With r2SCAN, we obtain for TiBa2PoO6 (space group Fm-3m) a density-of-states mass of the electrons of 4.44 mₑ, an electron mass in the lightest direction of 2.05 mₑ, an electron mass in the heaviest direction of 2.05 mₑ, an electrons' distance to the next band at their edge of 0.16 eV, a density-of-states mass of the holes of 1.07 mₑ and a hole mass in the lightest direction of 0.43 mₑ.

Calculations on Ge2TeSe (space group R3m) with r2SCAN+rVV10 yield a density-of-states mass of the electrons of 0.85 mₑ, an electron mass in the lightest direction of 0.11 mₑ, an electron mass in the heaviest direction of 0.34 mₑ, an electrons' distance to the next band at their edge of 0.40 eV, a density-of-states mass of the holes of 1.06 mₑ and a hole mass in the lightest direction of 0.20 mₑ.

Calculations on γ-germanium selenide (space group P63mc) with r2SCAN+D4 yield a density-of-states mass of the electrons of 1.41 mₑ, an electrons' least distance to the next band, among the states near their edge of 0.12 eV, an electron mass in the lightest direction of 0.26 mₑ, an electron mass in the heaviest direction of 0.56 mₑ, an electrons' distance to the next band at their edge of 0.27 eV and a density-of-states mass of the holes of 1.15 mₑ.

Calculations on α-zirconium nitride bromide with r2SCAN+D4 yield a density-of-states mass of the electrons of 1.41 mₑ, an electrons' least distance to the next band, among the states near their edge of 1.33 eV, an electron mass in the lightest direction of 0.34 mₑ, an electrons' distance to the next band at their edge of 1.44 eV, a density-of-states mass of the holes of 1.38 mₑ and a holes' least distance to the next band, among the states near their edge of 0.50 eV.

Calculations on lithium metaplumbate (Li2PbO3) (space group C2/c) with r2SCAN yield a density-of-states mass of the electrons of 0.37 mₑ, an electron mass in the lightest direction of 0.33 mₑ, an electron mass in the heaviest direction of 0.43 mₑ, an electrons' distance to the next band at their edge of 3.75 eV, a density-of-states mass of the holes of 3.84 mₑ and a hole mass in the lightest direction of 1.05 mₑ.

Calculations on GaCrMoSc (space group P42/mmc) with r2SCAN+rVV10 yield a density-of-states mass of the electrons of 2.72 mₑ, an electron mass in the lightest direction of 0.89 mₑ, an electron mass in the heaviest direction of 1.11 mₑ, an electrons' distance to the next band at their edge of 0.40 eV, a density-of-states mass of the holes of 3.17 mₑ and a hole mass in the lightest direction of 1.09 mₑ.

With r2SCAN+rVV10, we obtain for GaHg2LiSe4 (space group I-4) a density-of-states mass of the electrons of 0.13 mₑ, an electron mass in the lightest direction of 0.13 mₑ, an electron mass in the heaviest direction of 0.15 mₑ, an electrons' distance to the next band at their edge of 2.04 eV, a density-of-states mass of the holes of 2.29 mₑ and a hole mass in the lightest direction of 0.82 mₑ.

Calculations on enargite-type copper thiophosphate with r2SCAN+rVV10 yield a density-of-states mass of the electrons of 2.02 mₑ, an electron mass in the lightest direction of 0.44 mₑ, an electron mass in the heaviest direction of 4.04 mₑ, an electrons' distance to the next band at their edge of 0.14 eV, a density-of-states mass of the holes of 1.39 mₑ and a hole mass in the lightest direction of 0.74 mₑ.

With r2SCAN+rVV10, we obtain for indium telluride chloride (InTeCl) (space group C2/m) a density-of-states mass of the electrons of 0.41 mₑ, an electron mass in the lightest direction of 0.28 mₑ, an electron mass in the heaviest direction of 0.66 mₑ, an electrons' distance to the next band at their edge of 1.91 eV, a density-of-states mass of the holes of 4.07 mₑ and a hole mass in the lightest direction of 0.60 mₑ.

Calculations on CaSb2S4 (space group R-3m) with r2SCAN+rVV10 yield a density-of-states mass of the electrons of 0.80 mₑ, an electron mass in the lightest direction of 0.22 mₑ, an electrons' distance to the next band at their edge of 0.35 eV, a density-of-states mass of the holes of 1.48 mₑ, a hole mass in the lightest direction of 1.14 mₑ and a hole mass in the heaviest direction of 1.36 mₑ.

Calculations on SnAlLuO5 (space group Pbam) with r2SCAN yield a density-of-states mass of the electrons of 0.35 mₑ, an electron mass in the lightest direction of 0.34 mₑ, an electron mass in the heaviest direction of 0.38 mₑ, an electrons' distance to the next band at their edge of 1.41 eV, a density-of-states mass of the holes of 10.49 mₑ and a hole mass in the lightest direction of 1.42 mₑ.

Calculations on Cd2Ba4SbAs3 (space group Cm) with r2SCAN+rVV10 yield a density-of-states mass of the electrons of 0.19 mₑ, an electron mass in the lightest direction of 0.18 mₑ, an electron mass in the heaviest direction of 0.25 mₑ, an electrons' distance to the next band at their edge of 0.73 eV, a density-of-states mass of the holes of 0.48 mₑ and a hole mass in the lightest direction of 0.20 mₑ.